Cmcm ScSi(001) on Fm-3m Au(111) / r2SCAN+rVV10 / work per unit area to separate the interface into two free surfaces: 2.74 J/m2 / smallest cross-interface atomic separation: 2.43 Å / ΔΦ (ScSi relative to Au): -1.67 eV
R-3m La2GeI2(0001) on F-43m GaSb(111)A / r2SCAN+rVV10 with HSE06 band edges / valence band discontinuity ΔEv (positive if higher in La2GeI2): -0.239 eV / conduction band discontinuity ΔEc (positive if higher in La2GeI2): -0.218 eV
Na(110) [Im-3m]/Nb3S4(10-10) [P63/m] stack / r2SCAN+rVV10 / work per unit area to separate the interface into two free surfaces: 1.21 J/m2 / smallest cross-interface atomic separation: 2.70 Å / ΔΦ (Na relative to Nb3S4): -2.19 eV
AlTiN2 (aluminum titanium nitride) (space group P4/mmm, No. 123) / r²SCAN / compression modulus: 279 GPa
R-3m Al4C3(0001) on Fm-3m BaF2(111) / r2SCAN+rVV10 with HSE06 band edges / valence band discontinuity ΔEv (positive if higher in Al4C3): 5.87 eV / conduction band discontinuity ΔEc (positive if higher in Al4C3): -0.826 eV
WSi2(101) [I4/mmm]/PdCoO2(01-12) [R-3m] stack / r2SCAN+rVV10 / work per unit area to separate the interface into two free surfaces: 2.25 J/m2 / smallest cross-interface atomic separation: 1.70 Å / ΔΦ (WSi2 relative to PdCoO2): 0.0609 eV
Zr2Se(010) [Pnnm]/GeS(100) [Pnma] stack / r2SCAN+rVV10 (remark: this method failed a lab check: work of separation) / work per unit area to separate the interface into two free surfaces: 2.15 J/m2
AuZn(110) [Pm-3m]/ZnSiN2(010) [Pna21] Schottky contact / r2SCAN+rVV10 with HSE06 band edges (remark: this method failed a lab check: a barrier's change between two metals on one substrate) / Schottky barrier to the conduction band: 2.55 eV / Schottky barrier to the valence band: 2.33 eV
Nb3Se4(10-10) [P63/m]/TaB2(10-11) [P6/mmm] stack / r2SCAN+rVV10 / work per unit area to separate the interface into two free surfaces: 1.61 J/m2 / smallest cross-interface atomic separation: 2.37 Å / ΔΦ (Nb3Se4 relative to TaB2): -0.858 eV
CH on PtTeS / r2SCAN+rVV10 (remark: unreliable, as it has next to no gap) / binding energy Eb: 15.0 meV/Å² / vertical distance between the layers: 2.70 Å / interface dipole: -0.806 eV
Ta2Se3(10-1) [P21/m]/Mo(100) [Im-3m] stack / r2SCAN+rVV10 / work per unit area to separate the interface into two free surfaces: 2.03 J/m2 / smallest cross-interface atomic separation: 2.48 Å / ΔΦ (Ta2Se3 relative to Mo): 0.619 eV
FeNi3(100) [Pm-3m]/TiN(100) [Fm-3m] stack / r2SCAN+rVV10 / work per unit area to separate the interface into two free surfaces: 2.79 J/m2 / smallest cross-interface atomic separation: 1.97 Å / ΔΦ (FeNi3 relative to TiN): 2.10 eV
Nb3Ag electrode on a-HfSiO4 / r²SCAN (remark: a learned potential made the glass; this method failed a lab check: effective work function on HfO₂) / effective work function: 4.17 eV
Pna21 MgSiN2(010) on R-3c Al2O3(01-12) / r2SCAN+rVV10 with HSE06 band edges / valence band discontinuity ΔEv (positive if higher in MgSiN2): 1.47 eV / conduction band discontinuity ΔEc (positive if higher in MgSiN2): -1.14 eV
Pca21 HfO2(110) on Cmc21 BaMgF4(010) / r2SCAN+rVV10 with HSE06 band edges / valence band discontinuity ΔEv (positive if higher in HfO2): 3.53 eV / conduction band discontinuity ΔEc (positive if higher in HfO2): 0.108 eV
ZnSiAs2(100) [I-42d]/SrO(100) [Fm-3m] interface / r2SCAN+rVV10 with HSE06 band edges / valence band discontinuity ΔEv (positive if higher in ZnSiAs2): 1.47 eV / conduction band discontinuity ΔEc (positive if higher in ZnSiAs2): -1.61 eV